First-principles data

Formula	Space group	Theory	Remark	Result	observed
Sr(N3)Br	P21/m, no. 11	HSE06	-	magnetic moment per atom 0.00 Bohr magnetons per atom	-
LiOsWO6	Pbcn, no. 60	r²SCAN+rVV10	-	mass per unit volume 8.21 g cm⁻³; ΔE vs. competing phases 46 meV atom⁻¹; cohesion energy 5.83 eV atom⁻¹	-
MgNiPdIn	F-43m, no. 216	r²SCAN	-	cell volume per atom 15.6 A^3/atom	-
LiAg2SI	Fmm2, no. 42	HSE06	-	theoretical direct gap Eg^dir 2.34 eV	-
MgFe2P2	I4/mmm	r²SCAN	-	highest magnetic moment on any atom 0.95 Bohr magnetons; magnetisation μ0M 0.00 T; absolute DOS spin polarization at EF 0.0 %; min(E_non-FM) − EFM -5.7 meV per magnetic atom	-
PdCrTe2	P-3m1, no. 164	r²SCAN	-	cell volume per atom 22.1 A^3/atom	-
U3P2S2	I-4	r²SCAN	the crystal is unstable	energy release (−ΔE) for reaction with water ice 2.74 eV per molecule	-
Na3H(OH)2	Cccm, no. 66	GGA-PBE	-	cell volume per atom 13.8 A^3/atom	-
FeSeS	Pmn21	r²SCAN	-	K0 138 GPa	-
SrO	P63/mmc	r²SCAN	-	mass per unit volume 5.04 g cm⁻³; ΔE vs. competing phases 48 meV atom⁻¹; cohesion energy 5.25 eV atom⁻¹	SrO (Fm-3m): cohesive energy = 5.2 eV per atom (atomization enthalpy at 298 K, from measured heats, thermochemical cycle); SrO (cubic, Fm-3m): density = 5.1 g/cm³ (298 K)
GdAu2In	Fm-3m, no. 225	GGA-PBE	-	modulus of elasticity in shear 19.7 GPa; E-modulus 55 GPa	-
UPtSi	Cmcm, no. 63	r²SCAN	-	cell volume per atom 20.0 A^3/atom	-